DFT results

We ran DFT-r2SCAN on Al-terminated θ-CuAl2(110) with 4.3 O atoms per nm², deposited at random and annealed (mean of 2 samples, cut with its top layer 1.35 Å above the next (Al) layer, termination variant 1, 163 Å² surface cell) and found that its average Al–O bond length between deposited atoms and the substrate is 1.83 Å.